At the rev-vdW-DF2 level, the reaction C2H5* + O* → C2H4* + OH* on the Ru(10-11) surface (remark: not checked against measurements) shows a reaction energy (each species adsorbed separately) of 0.11 eV. According to optB88-vdW//r2SCAN+rVV10, the reaction O-H* + Hf(NEtMe)4 → O-Hf(NEtMe)3* + HNEtMe (Hf(NEtMe)4 = tetrakis(ethylmethylamido)hafnium) at a full inhibitor layer of butylphosphonic acid (bound by BuPO3H2 + OH* → PC4H10O3* + H2O; 3.4 per nm²), less one molecule per cell, on amorphous SiO2 film surface with an areal OH density of 4.1/nm² (1.45 nm² surface unit cell) (remark: not checked against measurements; one patch of a glass that a learned potential made; the separated products may be too high; the slab has a lower form) has a reaction energy (from the separated reactants to the separated products) of -1.33 eV. At the PBE0-D3(BJ) on r2SCAN+rVV10 geometries level, the reaction Si-H + HBr → Si-Br + H2 of one molecule with one Si-H bond in amorphous SiN:H network in which H makes up 20% of the atoms (Si44N62H26 cell) (for one reaction site picked to give a low-energy transition state, where H bonded to 1 Si is displaced from Si bonded to 1 H and 3 N, breaking a 1.47 Å bond) (remark: the same calculation in r2SCAN+rVV10 missed its lab check on reaction energies; the glass is a bond-switching model; the molecule splits at another bond first) shows a reaction energy (from the free gas and the empty glass, with the by-product removed to the gas, negative if favourable) of -0.08 eV. At the r2SCAN+rVV10//rev-vdW-DF2 level, NHNH* → 2 NH* on Rh(211) (remark: not checked against measurements; the slab's lower magnetic state isn't used) shows a reaction energy (each species adsorbed separately) of -1.07 eV. According to r2SCAN+rVV10//rev-vdW-DF2, the elementary step SiH4* → SiH3* + H* on the Si-terminated (210) surface of TiSi (cell with b < c < a) (remark: not checked against measurements) has a reaction energy (each species adsorbed separately) of -0.09 eV. According to RPBE//r2SCAN+rVV10, the etch step *AlBr + *Br → AlBr2(g) (the Al is an adatom, and takes Br from the terrace) on Br-covered NiAl(110) (4.3 Br/nm² on the terrace) (surface unit cell of 0.92 nm²) (remark: not checked against measurements) has a reaction energy (to the adsorbed products, before desorption) of -0.34 eV and a reaction energy (to the adsorbed product in its lowest form found) of -0.34 eV. According to optB88-vdW//rev-vdW-DF2, breakdown of SiCl(CH3)2 already adsorbed on cobalt (0001) into SiClCH3* and CH3* (remark: not checked against measurements) has a reaction energy (each species adsorbed separately) of 0.09 eV. At the rev-vdW-DF2//r2SCAN+rVV10 level, the reaction N-SiH2(NEt2)* + NH2 → N-SiH(NEt2)* + NH3 (hydrogen abstraction by a radical; following N-H* + SiH2(NEt2)2 → N-SiH2(NEt2)* + HNEt2; the grafted Si is bonded to one NH of the surface) on β-Si3N4(0001) with 6.0 NH2 and 6.0 NH per nm² (1.50 nm² cell) (remark: not checked against measurements) shows a reaction energy (from the separated reactants to the separated products) of -1.00 eV, a reaction energy (from the separated reactants to the adsorbed products, before desorption) of -1.33 eV and a desorption energy of the gaseous product of 0.33 eV. According to optB88-vdW//rev-vdW-DF2, SiH3* dissociation to SiH2* + H* at the (321) surface of molybdenum (remark: not checked against measurements) has a reaction energy (each species adsorbed separately) of -0.45 eV. According to r2SCAN+rVV10//rev-vdW-DF2, Al(CH2CHCH2)(CH3)* dissociation into Al(CH3)* and CH2CHCH2* on the Al/Rh-terminated RhAl(110) surface (remark: this method puts whole depositions too far uphill) has a reaction energy (each species adsorbed separately) of -0.49 eV. According to optB88-vdW//rev-vdW-DF2, dissociation of adsorbed SiCl3 into SiCl2* and Cl* on Si-terminated NbSi2(10-12) (remark: not checked against measurements) has a reaction energy (each species adsorbed separately) of -0.38 eV. At the optB88-vdW//rev-vdW-DF2 level, the dissociation of adsorbed Ta(NH)Cl4 to adsorbed TaCl4 and NH on N-terminated ε-TaN(10-11) (remark: this method puts whole depositions too far uphill; a bond is so stretched that an adsorbate may be little more than its pieces) shows a reaction energy (each species adsorbed separately) of -0.59 eV. At the RPBE//rev-vdW-DF2 level, AlH(CH3)2F* + RuF4* → Al(CH3)2F* + RuHF4* on RuAl(100) (Al termination) (remark: this method puts whole depositions too far uphill) shows a reaction energy (each species adsorbed separately) of 0.45 eV. According to r2SCAN+rVV10//rev-vdW-DF2, Si2H6(ad) + F(ad) → SiH3SiH2(ad) + HF(ad) on IrSi(011) (Si termination, b < a < c) (remark: not checked against measurements; an adsorbate has partly split) has a reaction energy (each species adsorbed separately) of -0.55 eV. At the RPBE//rev-vdW-DF2 level, the reaction Sc(CH3CH(CH2)CH3)Cp2* → Sc(CH3C(CH2)CH3)Cp2* + H* on Al/Sc-terminated Al3Sc(111) (remark: this method puts whole depositions too far uphill; a pose with a barely broken bond is lower) shows a reaction energy (each species adsorbed separately) of -0.14 eV. According to r2SCAN+rVV10//rev-vdW-DF2, the reaction cyclo[CH2CHCHCHCHCH]* → C6H6* + H* on N/Ti-terminated TiN(100) (remark: not checked against measurements) has a reaction energy (each species adsorbed separately) of 0.26 eV. According to r2SCAN+rVV10//rev-vdW-DF2, the reaction AlH(CH3)I* → Al(CH3)I* + H* on Al-terminated Al3Ta(110) (remark: this method puts whole depositions too far uphill) has a reaction energy (each species adsorbed separately) of 0.69 eV. At the rev-vdW-DF2//r2SCAN+rVV10 level, the reaction O-H* + MoO2Cl2 → O-MoO2Cl* + HCl at a full inhibitor layer of (dimethylamino)trimethylsilane (bound by SiMe3(NMe2) + H* → SiC3H9* + C2H7N; 2.7 per nm²) on amorphous MoO3 with 4.1 OH/nm² (model of the native oxide on Mo) (1.46 nm² surface unit cell) (remark: not checked against measurements; a surface atom is drawn up, over an unknown barrier; one patch of a glass that a learned potential made) shows a reaction energy (from the separated reactants to the separated products) of 0.25 eV. At the RPBE//r2SCAN+rVV10 level, the reaction HfCl4 → HfCl3* + Cl* on O-precovered W(110) (θ = 0.5 ML, threefold hollows, 2×1 structure) (1.13 nm² surface unit cell) (remark: not checked against measurements) shows a reaction energy (from the separated reactants to the adsorbed products) of 0.16 eV. At the optB88-vdW//rev-vdW-DF2 level, breakdown of CHCHCHCCO already adsorbed on copper (111) into CHCHCH* and CCO* (remark: not checked against measurements) shows a reaction energy (each species adsorbed separately) of 0.25 eV. According to r2SCAN+rVV10, the reaction O-H* + HfCp(NMe2)3 → O-Hf(C5H5)(NMe2)2* + HNMe2 (HfCp(NMe2)3 = (cyclopentadienyl)tris(dimethylamido)hafnium) at a full inhibitor layer of butylamine (bound by BuNH2 + OH* → C4H10N* + H2O; 4.2 per nm²) on amorphous HfO2 film surface with an areal OH density of 6.7/nm² (1.19 nm² surface unit cell) (remark: not checked against measurements; a spectator ligand has slipped on or left its metal; a surface atom is drawn up, over an unknown barrier; one patch of a glass that a learned potential made) has a reaction energy (from the separated reactants to the adsorbed products) of 2.12 eV. According to r2SCAN on r2SCAN+rVV10 geometries, the reaction Ge-O + HF → Ge-F + H-O of one molecule with one Ge-O bond in a-GeO2 (at one 1.76 Å bond picked as typical, with the attacked Ge bonded to O at 1.75, O at 1.76, O at 1.77 and O at 1.77 Å, and the leaving O to 2 Ge at an angle of 126° to the bond) (remark: the same calculation in r2SCAN+rVV10 missed its lab check on reaction energies; a learned potential made the glass; the attacked bond doesn't fully break) has a reaction energy (from the free gas and the empty glass, negative if favourable) of -0.08 eV. According to r2SCAN+rVV10//rev-vdW-DF2, the surface reaction SiClN(CH3)2_ads → SiN(CH3)2_ads + Cl_ads on CoSi(100), Co/Si termination (remark: not checked against measurements; the slab's lower magnetic state isn't used) has a reaction energy (each species adsorbed separately) of 0.52 eV. According to r2SCAN+rVV10, the reaction SnH3* + H* → SnH2* + H2(g) (elimination from an adsorbed fragment; the group's H leaves with the other site's H) at the two atoms of one dimer (Ge-SnH3 and Ge-H) on otherwise H-covered Si(001)-2×1 (2.36 nm² cell) (remark: not checked against measurements; the path's product lies well above the lowest) has a reaction energy (to the separated products) of 1.77 eV, a reaction energy (to the adsorbed products, before desorption) of 1.67 eV and a desorption energy of the gaseous product of 0.10 eV. According to r2SCAN+rVV10//rev-vdW-DF2, the reaction (Cp)* → CHCHCHCHCH* on Si-terminated TaSi2(10-12) (remark: not checked against measurements) has a reaction energy (each species adsorbed separately) of -0.23 eV. According to rev-vdW-DF2, CH3CHCH2(a) → CH2CHCH2(a) + H(a) on the Ir(211) surface with a preadsorbed oxygen density of 3.7 atoms/nm² (1.09 nm² surface supercell) (remark: not checked against measurements) has a reaction energy (each species adsorbed separately) of -0.31 eV. At the ωB97M-V//r2SCAN+rVV10 level, the etch step (*Si)2(*SiF)SiF + H(g) → (*Si)2SiHF + *SiF• (H• breaking the Si-Si dimer bond) on silicon (100)-(2×1) with a single fluorine on each dimer atom (surface unit cell of 1.18 nm²) (remark: not checked against measurements) shows a reaction energy (from the separated reactants to the product) of -1.41 eV. According to rev-vdW-DF2//r2SCAN+rVV10, the reaction H* + H* → H2(g) (recombinative desorption) at two neighbouring top atoms (Ga-H and Ga-H) on H-covered GaN(0001), with one Al atom in the nearest like top site that isn't bonded to the site (three-quarters of the surface atoms H-terminated, A = 1.05 nm² per cell) (remark: not checked against measurements) has a reaction energy (to the separated products) of 2.21 eV, a reaction energy (to the adsorbed products, before desorption) of 2.06 eV and a desorption energy of the gaseous product of 0.15 eV. At the rev-vdW-DF2//r2SCAN+rVV10 level, the ligand transfer F* + Hacac → acac* + HF, which hands acac to a top Zr atom (originally bonded to 5 F and 3 O) on F-covered monoclinic ZrO2(-111), 18.0 F atoms/nm² (surface unit cell of 1.33 nm²) (remark: not checked against measurements; other bonds change too; the starting site has a lower form; the surface is metastable, as it has a lower form) shows a reaction energy (from the separated reactants to the separated products) of -0.04 eV, a reaction energy (from the separated reactants to the adsorbed products, before desorption) of -0.66 eV and a desorption energy of the gaseous product of 0.62 eV. At the RPBE//rev-vdW-DF2 level, dissociation of adsorbed Al(CH3)BrCl into adsorbed Al(CH3)Cl and an adsorbed Br atom on Al-terminated γ-TiAl(110) (remark: this method puts whole depositions too far uphill) shows a reaction energy (each species adsorbed separately) of 0.07 eV. According to r2SCAN+rVV10, the reaction Bi (adatom) + As (top layer) → Bi (top layer) + As (adatom) (an adatom's exchange into the top layer) on clean InAs (110) (surface cell area 1.57 nm²) (remark: not checked against measurements) has a reaction energy of 0.60 eV and a reaction energy (to the product, at the best site found) of 0.54 eV. At the rev-vdW-DF2 level, Al–acac bond scission (Al(acac)I2* → AlI2* + acac*) over Al/Co-terminated CoAl(110) (acac: acetylacetonate) (remark: this method puts whole depositions too far uphill; an adsorbate has partly split; a bond is so stretched that an adsorbate may be little more than its pieces) shows a reaction energy (each species adsorbed separately) of 0.84 eV.